First-principles data

formula	case	method	remark	static permittivity perpendicular to c (at fixed strain)	static permittivity along c (at fixed strain)
wz-AlN with a cation-site Lu concentration of 16.7%	(0001) film, εxx = εyy = +3%, single SQS cell (Al40Lu8N48)	DFT-LDA	not checked against measurements	9.44	12.65
wz-AlN with a cation-site Gd concentration of 33.3%	(0001) film, εxx = εyy = +2%, single SQS cell (Al32Gd16N48)	DFT-LDA	not checked against measurements	11.48	15.31
wurtzite Al0.75Sc0.25N with Zr on 6.25% of the cation sites and compensating vacancies on 2.08% of the cation sites	stress-free, one quasi-random Al32Sc12Zr3N48 cell	GGA-PBEsol	-	10.22	16.32
Mg-Ge co-doped wurtzite GaN with 8.33% Mg and 8.33% Ge on the cation sites	fully relaxed, single Ga40Mg4Ge4N48 SQS	r2SCAN+rVV10	not checked against measurements	9.62	10.65